Simulation summary

* Ga substituting for Nb in amorphous NbN, mean over sites: RPBE on r2SCAN geometries (remark: not checked against measurements; a learned potential made the glass; some hops differ from the host atom's; only 2 sites gave a value; sites were chosen for an easy hop of the host's atom) dopant–vacancy pair binding energy, adjacent Nb vacancy, positive if attractive 0.08 eV
* Na on Nb's site in amorphous Ni60Nb40, mean over sites: DFT-r2SCAN (remark: not checked against measurements; a learned potential made the glass; only 1 site gave a value; sites were chosen for an easy hop of the host's atom) dopant–vacancy pair binding energy, adjacent Nb vacancy, positive if attractive -0.06 eV, ΔE‡ for the hop into a neighboring Nb vacancy 0.19 eV